Sr2Ag(AsO4)2 (space group C2/m, no. 12) / r²SCAN / average Bader volume of Ag 20.2 Å3 / average Bader volume of Sr 17.6 Å3 / average Bader volume of As 7.8 Å3 / average Bader volume of O 16.3 Å3
MgAu6Zn12 (space group R-3) / r²SCAN / average Bader volume of Mg 5.2 Å3 / average Bader volume of Au 21.8 Å3 / average Bader volume of Zn 13.8 Å3
Tl2BiSbSe4 (space group Imma, no. 74) / r2SCAN+rVV10 / average Bader volume of Tl 29.0 Å3 / average Bader volume of Bi 24.5 Å3 / average Bader volume of Sb 23.5 Å3 / average Bader volume of Se 30.6 Å3
Nb4VW3 (space group Pmmm, no. 47) / r²SCAN / average Bader volume of Nb 15.2 Å3 / average Bader volume of V 13.2 Å3 / average Bader volume of W 19.9 Å3
TiNi4Pt (space group P6/mmm, no. 191) / r²SCAN / average Bader volume of Ti 9.0 Å3 / average Bader volume of Ni 11.5 Å3 / average Bader volume of Pt 17.6 Å3
TiCoGa (space group R3m, no. 160) / r²SCAN / average Bader volume of Ti 10.4 Å3 / average Bader volume of Co 15.5 Å3 / average Bader volume of Ga 16.3 Å3
RhSn4 (space group P3121) / r²SCAN / average Bader volume of Rh 20.5 Å3 / average Bader volume of Sn 24.0 Å3
Ni5Pt2Cu2 (space group C2/m, no. 12) / r²SCAN / average Bader volume of Ni 10.6 Å3 / average Bader volume of Pt 16.8 Å3 / average Bader volume of Cu 10.4 Å3
Sc2Rh5InGe2 (space group P4/mbm, no. 127) / r²SCAN / average Bader volume of Sc 10.9 Å3 / average Bader volume of Rh 19.2 Å3 / average Bader volume of In 16.6 Å3 / average Bader volume of Ge 13.3 Å3
NaScPo2 (space group R-3m, no. 166) / r2SCAN+rVV10 / average Bader volume of Na 10.3 Å3 / average Bader volume of Sc 12.6 Å3 / average Bader volume of Po 50.0 Å3
BaCaMg2Si2 (space group P-3m1) / r²SCAN / average Bader volume of Ba 30.8 Å3 / average Bader volume of Ca 14.5 Å3 / average Bader volume of Mg 8.4 Å3 / average Bader volume of Si 47.2 Å3
Cu3Mn5Cl16 (space group Cm, no. 8) / r2SCAN+U / average Bader volume of Cu 10.8 Å3 / average Bader volume of Mn 11.2 Å3 / average Bader volume of Cl 27.7 Å3
Y2TaPt9 (space group P4/mmm, no. 123) / r²SCAN / average Bader volume of Y 12.2 Å3 / average Bader volume of Ta 11.7 Å3 / average Bader volume of Pt 18.2 Å3
V5Te8 (space group P-3m1, no. 164) / r2SCAN+rVV10 / average Bader volume of V 11.8 Å3 / average Bader volume of Te 33.5 Å3
Tl2CrO4 (space group Pnma) / r²SCAN / average Bader volume of Tl 27.6 Å3 / average Bader volume of Cr 7.1 Å3 / average Bader volume of O 15.9 Å3
Sc2Ir2GaAl3 (space group Cm, no. 8) / r²SCAN / average Bader volume of Sc 11.4 Å3 / average Bader volume of Ir 33.1 Å3 / average Bader volume of Ga 17.8 Å3 / average Bader volume of Al 10.0 Å3
La2CoIn (space group P4/mmm) / r²SCAN / average Bader volume of La 24.7 Å3 / average Bader volume of Co 24.7 Å3 / average Bader volume of In 34.3 Å3
Ba2Mg5Ga3 (space group Ibam) / r²SCAN / average Bader volume of Ba 30.4 Å3 / average Bader volume of Mg 14.8 Å3 / average Bader volume of Ga 46.3 Å3
PuZnPN (space group R-3m, no. 166) / r²SCAN / average Bader volume of Pu 17.9 Å3 / average Bader volume of Zn 12.8 Å3 / average Bader volume of P 22.1 Å3 / average Bader volume of N 13.2 Å3
PbGe2Cl6 (space group C2/c, no. 15) / r2SCAN+rVV10 / average Bader volume of Pb 26.8 Å3 / average Bader volume of Ge 18.3 Å3 / average Bader volume of Cl 30.0 Å3
CoNbTe5 (space group Cmcm, no. 63) / r2SCAN+rVV10 / average Bader volume of Co 12.0 Å3 / average Bader volume of Nb 14.6 Å3 / average Bader volume of Te 31.1 Å3
TiPd6Al5 (space group Immm, no. 71) / r²SCAN / average Bader volume of Ti 9.4 Å3 / average Bader volume of Pd 21.5 Å3 / average Bader volume of Al 7.1 Å3
Ru3Al2Sn (space group P4/mmm, no. 123) / r²SCAN / average Bader volume of Ru 20.2 Å3 / average Bader volume of Al 5.4 Å3 / average Bader volume of Sn 14.3 Å3
C12H14N2O2S (space group P2_1, no. 4) / r2SCAN+rVV10 / average Bader volume of C 9.0 Å3 / average Bader volume of H 5.8 Å3 / average Bader volume of O 15.1 Å3 / average Bader volume of N 11.6 Å3 / average Bader volume of S 30.5 Å3
TiW2 (space group P-3m1) / r²SCAN / average Bader volume of Ti 9.9 Å3 / average Bader volume of W 18.9 Å3
NiPd4Cu5 (space group P4/mmm, no. 123) / r²SCAN / average Bader volume of Ni 11.2 Å3 / average Bader volume of Pd 15.6 Å3 / average Bader volume of Cu 10.9 Å3
TiV3(PO4)6 (space group R3, no. 146) / r2SCAN+U / average Bader volume of Ti 6.7 Å3 / average Bader volume of V 6.3 Å3 / average Bader volume of P 2.8 Å3 / average Bader volume of O 15.6 Å3
C10H18CuN2O8 (space group P2_1/c, no. 14) / r2SCAN+rVV10 / average Bader volume of N 11.5 Å3 / average Bader volume of H 5.3 Å3 / average Bader volume of Cu 9.5 Å3 / average Bader volume of C 8.2 Å3 / average Bader volume of O 15.9 Å3
EuHgGeSe4 (space group Ama2, no. 40) / r2SCAN+rVV10 / average Bader volume of Eu 21.2 Å3 / average Bader volume of Hg 24.8 Å3 / average Bader volume of Ge 15.0 Å3 / average Bader volume of Se 31.6 Å3
Ca2Rh3ZnGe4 (space group P-4m2) / r²SCAN / average Bader volume of Ca 13.5 Å3 / average Bader volume of Rh 21.7 Å3 / average Bader volume of Zn 15.1 Å3 / average Bader volume of Ge 18.5 Å3
barium diselenide (BaSe2) (space group I4_1/amd, no. 141) / r2SCAN+rVV10 / average Bader volume of Ba 28.3 Å3 / average Bader volume of Se 35.1 Å3
BaAg2SiTe2S2 (space group C2) / r2SCAN+rVV10 / average Bader volume of Ag 21.9 Å3 / average Bader volume of Ba 27.1 Å3 / average Bader volume of Si 9.8 Å3 / average Bader volume of Te 37.0 Å3 / average Bader volume of S 29.4 Å3